Calculated properties

r2SCAN+rVV10 predicts that a (10-11) slab of Sn5Te6 (R-3m, No. 166) (terminated by Te over Te, Sn and Sn) has a workfunction of 4.69 eV. r²SCAN predicts that the (110) surface of Y4ZrN5 (I4/m) (ending in Y over N) has a workfunction of 1.69 eV. r²SCAN predicts that the (10-11) surface of AgMo6S8 (R-3) (ending in half a plane of Ag over S) has a workfunction of 5.10 eV. r²SCAN predicts that a (100) slab of L12 CrPt3 (Pm-3m, No. 221) (terminated by CrPt over 2 Pt and CrPt) has a workfunction of 5.01 eV.